Computed values

Ag₃AsSe₄ in P4̄3m by SCAN+rVV10 -> V/N 26 Å^3/atom
Na₃BiSe₄ in Cmmm by PBEsol (remark: doubtful) -> DOS near E_F (about ±0.2 eV) 0.407 states/eV per atom
CoNi₃Cu₂ in P2/m by EAM (force field) -> V/N 11 Å^3/atom
rhombohedral Al4C3 in R-3m, +2.4% uniaxial strain along [11-20] by r²SCAN -> lowest optical phonon frequency at Γ (imaginary shown as negative) 178.6 1/cm, κ_l,avg (300 K) 23.65 W/(m K), lattice thermal conductivity perpendicular to the c axis at 300 K 23.70 W/(m K), lattice thermal conductivity parallel to c (300 K) 23.56 W/(m K), isotopically pure lattice thermal conductivity κ_pure at 300 K, averaged over x, y and z 23.69 W/(m K)
Hf2NSe in P63/mmc by PBEsol -> DOS near E_F (about ±0.2 eV) 0.405 states/eV per atom, Voigt–Reuss–Hill shear modulus 93.22 GPa, Hill-averaged Young's modulus 238.0 GPa, C11 270.5 GPa, C12 107.6 GPa, C13 137.1 GPa
W₂AlInO₈ in Cm by LDA (remark: doubtful: it includes the strain energy of another functional's geometry) -> WAlO₄–WInO₄ mixing energy (C2/m endmembers as reference) 15.80 meV/atom
Li₂HgGeS₂Te₂ in C2 by PBEsol+D3(BJ) -> calculated bandgap 1.1 eV
LuRh₃B₂ in P6/mmm by r²SCAN -> V/N 13 Å^3/atom
SrGeSSe in P4/mmm by r²SCAN (remark: without LO-TO splitting) -> highest optical phonon frequency at Γ 274 1/cm
In3AlP2As2 in P3m1, -4.5% uniaxial strain along [1-100] by PBEsol -> V/N 25 Å^3/atom
InAlPAs in Pmm2, under uniaxial strain of +1.5% in the [001] direction, other dimensions fixed by PBEsol -> strain energy 1.629 meV/atom, uniaxial stress (tension positive) 1.443 GPa
Na₂CdSnBr₆ in R3 by evGW0@r2SCAN -> calculated E_g^dir 4.316 eV
WTiSi in Pmmn by HISS+SOC -> calculated bandgap 0.0 eV
HfTiZr₆Pd₄ in I4mm by PBEsol -> speed of sound (longitudinal, polycrystalline) 4.864 km/s, v_t (polycrystal) 2.441 km/s, Debye temperature from elastic wave velocities 306.0 K
B₂S₂O₉ in C2 by SevenNet-l3i5 (machine-learned potential) (remark: doubtful: it includes the strain energy of another functional's geometry) -> enthalpy of formation -1.6 eV/atom
Al6SbAsTe4 in C2/m by PBEsol -> ρ 5.254 g/cm3, average nearest-neighbor distance 2.737 Å, cell parameter a 6.927 Å, lattice parameter b 12.11 Å, c-axis lattice parameter 6.935 Å, angle between the a and c axes of the conventional cell 109.2 °